{"compound": "Zn4SeSTe2", "space_group": "C2", "method": "DFT-PBEsol", "calculated band gap [eV]": 1.3}
{"compound": "GaAs5", "space_group": "Cc", "system": "at 6 GPa", "method": "rev-vdW-DF2", "volume [Å³ per atom]": 19}
{"compound": "NaO₂Cl", "space_group": "Cmcm", "method": "SevenNet-0 (machine-learned potential)", "remark": "doubtful: it relaxed to a cell whose proportions differ from the given one's by over 8%", "formation energy [eV per atom]": -0.7, "expt.": "NaO2Cl (C2/c): formation enthalpy = -72.65 kcal/mol (298 K)"}
{"compound": "TiMoCN", "space_group": "R3m", "system": "at the lattice parameters of TiZrCN", "method": "DFT-HSE06", "density of states within about 0.2 eV of the Fermi level [states/eV per atom]": 0.327, "mean Fermi velocity [10⁵ m/s]": 5.973}
{"compound": "C₂H₈N₂", "space_group": "P2₁/c", "system": "at 1 GPa", "method": "r2SCAN+D4", "calculated smallest direct gap [eV]": 4.934}
{"compound": "K₂In₂IBr₅", "space_group": "P1", "method": "DFT-r2SCAN", "elastic Debye temperature [K]": 115.5}
{"compound": "L12 TiRh₃", "method": "DFT-HSE06", "calculated band gap [eV]": 0.0, "expt.": "band gap = 0 eV (a metal, no gap)"}
{"compound": "ZrTaSnTe6", "space_group": "Cm", "method": "optB86b-vdW", "density of states within about 0.2 eV of the Fermi level [states/eV per atom]": 0.305}
{"compound": "YZrGe", "space_group": "P4/nmm", "method": "r2SCAN+SOC", "density of states within about 0.2 eV of the Fermi level [states/eV per atom]": 0.700}
{"compound": "Pd", "space_group": "Fm-3m", "method": "rSCAN", "mean Fermi velocity [10⁵ m/s]": 2.904}
{"compound": "C₂₈F₁₄S₂", "space_group": "P1̄", "method": "rVV10", "lowest optical phonon at the zone centre (negative if imaginary) [cm⁻¹]": 26.30}
{"compound": "FeSbO4", "space_group": "I41md", "system": "+1.2% biaxial strain in the (001) plane", "method": "DFT-r2SCAN", "net magnetic moment [μB per atom]": 0.0}